Computed values

anatase TiO2 supercell of 16 formula units with 2 Ti replaced by B and 1 O vacancy, lowest-energy arrangement identified, zero stress, space group P-1
functional: r²SCAN+rVV10
remark: not checked against measurements
effective CN of B atoms: 3
maximum atomic displacement of B relative to its ideal position: 1.17 angstrom
maximum atomic displacement of O relative to its ideal position: 1.20 angstrom

polar orthorhombic (Pca21) HfO2 with B on 6.25% of the cation sites and compensating vacancies on 1.56% of the O sites, stress-free, one quasi-random Hf30B2O63 cell
functional: r²SCAN+rVV10
average effective coordination number of B: 3.0
average bond length l_av of B: 1.389 angstrom
average effective coordination number of Hf: 6.6
average bond length l_av of Hf: 2.125 angstrom
average effective coordination number of O: 3.1
average bond length l_av of O: 2.052 angstrom